Computed values

HSE06-D3//r²SCAN+rVV10 gives Sn(iPr)(NMe2)3 adsorbed on α-cristobalite SiO2(101) with 4.9 single silanols per nm² (coverage 0.61 per nm², reacted: SnC9H27N3 (with H2 from the surface, on O)) (remark: the same calculation in r2SCAN+rVV10 missed its lab check; other products may be lower) a reactive adsorption energy E_ads vs. gas-phase adsorbate (more negative = stronger binding) of -1.88 eV.
r²SCAN+rVV10 gives SiMe3Cl adsorbed on hydroxylated monoclinic HfO2(001), with 7.6 bridging OH per nm² (coverage 0.95 per nm², reacted: split into SiC3H9 (on O) and Cl (on Hf), 1 Si-Cl bond opened) (remark: not checked against measurements; other products may be lower) a reactive adsorption energy E_ads vs. gas-phase adsorbate (more negative = stronger binding) of -1.40 eV.
r²SCAN+rVV10 predicts that InMe3 adsorbed on amorphous Al2O3 with 7.2 F per nm² (coverage 0.90 per nm², reacted: split into InC2H6 (on F) and CH3 (on Al), 1 In-C bond opened) (remark: not checked against measurements; one small patch, and a learned potential made the glass; the surface is metastable, as it has a lower form; other products may be lower) has a reactive adsorption energy E_ads vs. gas-phase adsorbate (more negative = stronger binding) of -1.89 eV.
RPBE-D3//r²SCAN+rVV10 gives Cl₂ on mono-F-terminated Si(100)-(2×1), both dimer atoms carrying one F each (coverage 0.85 per nm², reacted: split into 2 × Cl (on Si), 1 Cl-Cl bond opened) (remark: not checked against measurements; other products may be lower) a reactive adsorption energy E_ads vs. gas-phase adsorbate (more negative = stronger binding) of -3.28 eV.